Computed values

A Zn-on-Ge substitution in Al$_4$Ge$_2$La$_3$ (#12) (1/6 substitution) was studied in DFT (PBEsol), where its electronic density of states near the Fermi level (within about 0.4 eV) equals 0.495 states/eV per atom.
Ir substituting for Cd in stannite Cu2CdSiTe4 (I-42m) (1 in 4) was studied in OFR2 (remark: doubtful: it includes the strain energy of another functional's geometry), where its substitution energy E$_{sub}$ equals 2.03 eV.
Within hybrid DFT (HSE06), a (10$\bar{1}$0) slab of Al$_2$O$_3$ (alumina) (#194) (10.5 Å thin film) is found to have a calculated minimum direct band gap of 4.176 eV. As measured, bulk Al2O3 (sapphire, R-3c) has a band gap of 9.0 eV (300 K).
Within r2SCAN+rVV10, the (110) surface of BaY2Ag3 (P4/mmm) (5.2 Å film) (remark: doubtful: it includes the strain energy of another functional's geometry) is found to have a γ$_{surf}$ of 0.94 J m⁻².
I substituting for Te in PdTe2 (P-3m1) (5.56% I) was studied in DFT (r2SCAN), where its electronic density of states near the Fermi level (within about 0.4 eV) equals 0.471 states/eV per atom.
Within SevenNet-l3i5 (machine-learned potential), Ir$_2$Pd$_3$ (#166) is found to have a G$_{VRH}$ of 66.15 GPa, a Hill-averaged Young's modulus of 179.9 GPa, a C11 of 337.3 GPa, a C12 of 168.4 GPa, a C13 of 146.2 GPa and a C33 of 330.1 GPa.
Within GAM, a Br-on-Se substitution (next to 4 Hg) in BeHg$_3$Se$_2$Te$_2$ (#25) (1/8 substitution) is found to have a substitution energy E$_{sub}$ of -0.35 eV.
Within r2SCAN+D3(BJ), an In-on-Hf substitution (8-fold site) in GeHf$_3$O$_8$ (#121) (1/12 substitution) is found to have a total spin moment per cell of 0.916 μ_B and a highest spin magnetic moment among all atomic sites of 0.073 μ_B.
Within MACE-MPA-0 (machine-learned potential), a neutral native Pt interstitial in Ag$_3$F$_7$Pt (#8) (33-atom supercell, referenced to the pure elements) is found to have an E$_f$ of 1.95 eV.
the AlLa$_2$Si(010) surface (#38) (11.2 Å thin film) was studied in PBEsol+SOC, where its γ$_{surf}$ equals 1.20 J m⁻².
Within HSEsol, the (100) surface of CaMnF6 (C2/m) (11.7 Å film) is found to have a highest spin magnetic moment among all atomic sites of 2.637 μ_B.
A neutral Se monovacancy (site 2 of 5) in Hf$_4$Se$_{10}$Sn (#12) (30-atom supercell, referenced to the pure elements) was studied in PET-OMat-S+D3(BJ) (machine-learned potential), where its E$_f$ equals 2.41 eV.
In$_4$MgMnS$_3$Se$_5$ (#1) was studied in PET-OMat-S (machine-learned potential), where its G$_{VRH}$ equals 18.60 GPa, its Hill-averaged Young's modulus equals 50.00 GPa, its maximum zone-centre phonon frequency ω$_{max}$ of the modelled cell equals 319.6 cm-1, its mixing energy relative to MgMnIn$_4$S$_8$ and MgMnIn$_4$Se$_8$ in the R3m structure equals 12.23 meV per atom, its polycrystalline Poisson's ratio ν (Hill average) equals 0.344 and its polycrystalline longitudinal sound velocity equals 4.011 km/s.
Within r2SCAN+D4+SOC, a (100) slab of BiF$_3$ (bismuth trifluoride) (#63) (9.5 Å thin film) is found to have a calculated VBM–CBM gap of 4.36 eV.
The (100) surface of La5InSe4 (I4/m) (9.7 Å film) was studied in DFT (PBEsol), where its electronic density of states near the Fermi level (within about 0.2 eV) equals 0.619 states/eV per atom.
the CoFe$_2$Pt$_3$(001) surface (#10) (13.0 Å thin film) was studied in SevenNet-0 (machine-learned potential), where its γ$_{surf}$ equals 1.34 J m⁻².